Computed values

r2SCAN+rVV10 run on a shorted capacitor of polar (Pca21) Hf0.5Zr0.5O2 (001) between Mo(110) electrodes, 8 cation planes thick, ordered alloy, bcc Mo strained to fit the film, abrupt single-domain model, polarization counted from cubic fluorite, with 1 O added for each outermost cation at its top interface, polarized toward the top interface (remark: not checked against measurements) finished: out-of-plane polarization in the film's middle as a share of the bulk's = 99 %
r2SCAN+rVV10 run on ferroelectric Pca2_1 Hf0.5Zr0.5O2(111) film sandwiched between Ru(0001) electrodes under short-circuit conditions, 6 cation planes thick, ordered alloy, hcp Ru strained to fit the film, abrupt single-domain model, polarization counted from cubic fluorite, with Ta in place of all the outermost cations and 1/2 O added for each outermost cation at its top interface, polarized toward the top interface (remark: not checked against measurements; the film became distorted at an interface) finished: out-of-plane polarization in the film's middle as a share of the bulk's = 79 %